Calculated properties

Task: estimate the rev-vdW-DF2//r2SCAN+rVV10 result for the reaction O-H* + SiMe2(C2H4CF3)(NMe2) → O-SiMe2(C2H4CF3)* + HNMe2 (SiMe2(C2H4CF3)(NMe2) = (dimethylamino)dimethyl(3,3,3-trifluoropropyl)silane) on a-HfO2 (6.7 OH/nm²) (1.19 nm² cell) (remark: not checked against measurements; one patch of a glass that a learned potential made).
Answer: reaction energy (from the separated reactants to the separated products) -1.15 eV